{"compound": "Al2SSe", "system": "I_Se in a sheet, 1 in 9", "method": "SevenNet-0+D3(BJ) (machine-learned potential)", "substitutional energy [eV]": 0.34}
{"compound": "BRh3Sc", "space_group": "R-3m", "system": "C_B, 1 in 7", "method": "PET-OMAD-S (machine-learned potential)", "substitutional energy [eV]": 0.90}
{"compound": "AlInO3", "space_group": "P63/mmc", "system": "Si_Al, 1 in 6", "method": "PBE", "substitutional energy [eV]": 2.59}
{"compound": "marcasite-type RuAs2", "space_group": "Pnnm", "system": "Si substituting for As, 1 in 16", "method": "PET-OMAD-S (machine-learned potential)", "substitutional energy [eV]": 0.24}